ZnSnP$_{2}$ (P3m1) was studied in r²SCAN+rVV10, where its ΔH$_{f}$ equals -0.02 eV per atom. In the lab, ZnSnP2 (I-42d) shows a formation enthalpy of -86.6 kJ/mol.
Within DFT (r2SCAN), Sc6Nb2C7 (P4332) is found to have a ΔH$_{f}$ of -0.65 eV per atom.
Within DFT (r2SCAN), Li8Sr8Mg2Ga8Al13SiN31 (P1) is found to have a ΔH$_{f}$ of -1.08 eV per atom.
TiTa$_{2}$N$_{3}$ (P6$_{3}$/mmc) was studied in DFT (r2SCAN), where its ΔH$_{f}$ equals -1.50 eV per atom.
Within DFT (r2SCAN), BaSiSeS$_{2}$ (Pnma) is found to have a ΔH$_{f}$ of -1.43 eV per atom.
Cd2Be2TeSe3 (C2) was studied in r²SCAN+rVV10, where its ΔH$_{f}$ equals -0.71 eV per atom.
Na2NiGa6Al20O41 (C2/m) was studied in DFT (r2SCAN), where its ΔH$_{f}$ equals -2.90 eV per atom.
Nb$_{6}$AlPb (P4/nmm) was studied in DFT (r2SCAN), where its ΔH$_{f}$ equals -0.04 eV per atom.
Ba$_{2}$NiPtO$_{6}$ (P$\bar{3}$) was studied in r²SCAN+U, where its ΔH$_{f}$ equals -1.84 eV per atom.
CdTi$_{4}$(AsO$_{4}$)$_{6}$ (R$\bar{3}$) was studied in DFT (r2SCAN), where its ΔH$_{f}$ equals -2.02 eV per atom.
Within DFT (r2SCAN), Y$_{2}$O(SeO$_{3}$)$_{2}$ (I4/m) is found to have a ΔH$_{f}$ of -2.28 eV per atom.
Within hybrid DFT (HSE06), Cu$_{2}$RhSiS$_{4}$ (I$\bar{4}$2m) is found to have a ΔH$_{f}$ of -0.47 eV per atom.
CuMg$_{30}$GaTi$_{8}$N$_{32}$ (P1) was studied in r²SCANh, where its ΔH$_{f}$ equals -1.14 eV per atom.
Within r²SCANh, Cu$_{8}$Cd$_{15}$In$_{8}$BPS$_{31}$ (P1) is found to have a ΔH$_{f}$ of -0.71 eV per atom.
Within DFT (r2SCAN), VMoC$_{2}$ (P6$_{3}$/mmc) is found to have a ΔH$_{f}$ of -0.29 eV per atom.
Within DFT (r2SCAN), Cs$_{3}$CuU$_{4}$V$_{4}$O$_{24}$ (P1) is found to have a ΔH$_{f}$ of -2.82 eV per atom.
Cs$_{2}$MoTeF$_{12}$ (P1) was studied in r²SCAN+rVV10, where its ΔH$_{f}$ equals -2.75 eV per atom.
Sr3LaAl8 (Pmma) was studied in BEEF-vdW, where its ΔH$_{f}$ equals -0.30 eV per atom.
SrAgCuSiSe$_{4}$ (I$\bar{4}$) was studied in HSE06+D3, where its ΔH$_{f}$ equals -0.89 eV per atom.
La$_{2}$LuZr$_{4}$S$_{10}$ (Cm) was studied in DFT (r2SCAN), where its ΔH$_{f}$ equals -2.11 eV per atom.
FeReO$_{5}$ (C2/c) was studied in r²SCAN+U+rVV10, where its ΔH$_{f}$ equals -1.61 eV per atom.
In$_{11}$Ga$_{12}$Ge$_{2}$P$_{23}$ (P3m1) was studied in hybrid DFT (HSE06), where its ΔH$_{f}$ equals -0.36 eV per atom.
Zr$_{4}$MoC$_{2}$N$_{2}$ (I4/mmm) was studied in DFT (r2SCAN), where its ΔH$_{f}$ equals -1.24 eV per atom.
NaTa$_{7}$Nb$_{2}$C$_{9}$ (P4/mmm) was studied in DFT (r2SCAN), where its ΔH$_{f}$ equals -0.59 eV per atom.